DFT results

Ta2PdSb3 (space group P-4m2), lattice parameters set to Hf2PdSb3 values / LDA / electronic density of states near the Fermi level (within about 0.2 eV) 0.745 states/eV per atom
KInBiH (space group P3m1) / HSE06 / ΔH_f -0.27 eV atom⁻¹
FeAl (space group Pm-3m), +1.6% biaxial strain in the (111) plane, other dimensions held / EAM (force field) / elastic strain energy 4.046 meV atom⁻¹ / direction-averaged in-plane stress σ_ip (positive for tension) 2.854 GPa
ScPtNiCu (space group Pmmm) / rMS-RPBEl / ΔH_f -0.63 eV atom⁻¹